Calculated properties

Formula; Space group; Functional; Result
MgAg2; Cmcm; DFT-r2SCAN; partial DOS of Ag 4d states at E_F per eV and Ag atom 0.032
Ba2Pt4ZnIn3; P-4m2; DFT-r2SCAN; "partial DOS of Ba 5d states at E_F per eV and Ba atom 0.47; partial DOS of Pt 5d states at E_F per eV and Pt atom 0.26; partial DOS of Zn 3d states at E_F per eV and Zn atom 0.007; partial DOS of In 5s states at E_F per eV and In atom 0.10; partial DOS of In 5p states at E_F per eV and In atom 0.61"
AgNiSnS4; Imma; DFT-r2SCAN; "partial DOS of Ag 4d states at E_F per eV and Ag atom 0.11; partial DOS of Ni 3d states at E_F per eV and Ni atom 0.40; partial DOS of Sn 5s states at E_F per eV and Sn atom 0.008; partial DOS of Sn 5p states at E_F per eV and Sn atom 0.022; partial DOS of S 3p states at E_F per eV and S atom 0.30"
ZnMnScS4; Imma; DFT-r2SCAN; "partial DOS of Zn 3d states at E_F per eV and Zn atom 0.007; partial DOS of Mn 3d states at E_F per eV and Mn atom 0.38; partial DOS of Sc 3d states at E_F per eV and Sc atom 0.048; partial DOS of S 3p states at E_F per eV and S atom 0.19"
MnAu6Al2; C2/m; DFT-r2SCAN; "partial DOS of Mn 3d states at E_F per eV and Mn atom 0.30; partial DOS of Au 5d states at E_F per eV and Au atom 0.055; partial DOS of Al 3p states at E_F per eV and Al atom 0.28"
Ba2Rh2In; C2/c; DFT-r2SCAN; "partial DOS of Ba 5d states at E_F per eV and Ba atom 0.31; partial DOS of Rh 4d states at E_F per eV and Rh atom 0.42; partial DOS of In 5s states at E_F per eV and In atom 0.046; partial DOS of In 5p states at E_F per eV and In atom 0.56"
LuPb2; I4/mmm; DFT-r2SCAN; "partial DOS of Lu 5d states at E_F per eV and Lu atom 1.20; partial DOS of Lu 4f states at E_F per eV and Lu atom 0.001; partial DOS of Pb 6s states at E_F per eV and Pb atom 0.043; partial DOS of Pb 6p states at E_F per eV and Pb atom 0.60"
Ta2Nb5Mo4; C2/m; DFT-r2SCAN; "partial DOS of Ta 5d states at E_F per eV and Ta atom 0.53; partial DOS of Nb 4d states at E_F per eV and Nb atom 0.72; partial DOS of Mo 4d states at E_F per eV and Mo atom 0.64"